Q: What does r2SCAN give for a single yttrium impurity atom in Zr$_5$TiN$_6$ (C2/m, No. 12)?
A: The dissolution energy of yttrium is -3.01 eV, the ΔH$_{sol}$(Y) at saturation is -0.04 eV and the change in crystal volume on incorporating a single yttrium impurity is 8.8 Å^3.

Q: What does PBEsol give for a single yttrium impurity atom in TaNbW (Fmm2, No. 42)?
A: The dissolution energy of yttrium is 2.04 eV, the ΔH$_{sol}$(Y) at saturation is 2.04 eV and the change in crystal volume on incorporating a single yttrium impurity is 8.7 Å^3.

Q: What does r2SCAN give for a single yttrium impurity atom in ScHf$_6$N (C2/c, No. 15)?
A: The dissolution energy of yttrium is 0.54 eV, the ΔH$_{sol}$(Y) at saturation is 0.54 eV and the change in crystal volume on incorporating a single yttrium impurity is 5.6 Å^3.

Q: What does r2SCAN give for a dilute Y solute in rock-salt ZrN (Fm-3m)?
A: The dissolution energy of yttrium is -2.65 eV, the ΔH$_{sol}$(Y) at saturation is 0.22 eV and the change in crystal volume on incorporating a single yttrium impurity is 4.1 Å^3.

Q: What does r2SCAN give for a dilute Y solute in rock-salt ZrC (Fm-3m)?
A: The dissolution energy of yttrium is -0.17 eV, the ΔH$_{sol}$(Y) at saturation is 0.75 eV and the change in crystal volume on incorporating a single yttrium impurity is 5.2 Å^3.